MoW3SSe7 [Cm]; r²SCAN+D3(BJ); cell volume per atom 20.2 Å^3/atom
orthorhombic Ba2ZnO3 [Immm, no. 71], -1% axial strain in the [100] direction; DFT (r2SCAN); average electron effective mass 0.61 m_0
Sr3Pd3Ga2Sn [Ima2]; SevenNet-l3i5 (machine-learned potential); cell volume per atom 23.6 Å^3/atom
monoclinic KLiMnO2 [C2/m, no. 12], ferromagnetically ordered; DFT (PBEsol); net magnetic moment μ 1.00 μB/atom
A15 Nb3Al [Pm-3n], at 3 GPa; hybrid DFT (HSE06); cell volume per atom 16.9 Å^3/atom
orthorhombic Ti2PdAuGa4 [Amm2, no. 38]; DFT (r2SCAN); electronic DOS in a window of about ±0.2 eV centered on the Fermi energy 0.666 states/eV per atom
cubic NbPt3 [Pm-3m, no. 221], uniaxial strain ∥ [001]: +1.5%, transverse dimensions constant; DFT (r2SCAN); electronic DOS in a window of about ±0.2 eV centered on the Fermi energy 1.310 states/eV per atom; mean Fermi velocity ⟨vF⟩ 2.565 10⁵ m/s; strain energy 3.859 meV atom⁻¹; axial stress under uniaxial loading (tensile positive) 5.181 GPa
tetragonal MgTiN2 [I4_1/amd, no. 141]; PET-MAD-S 1.6 (machine-learned potential); bulk elastic modulus 202 GPa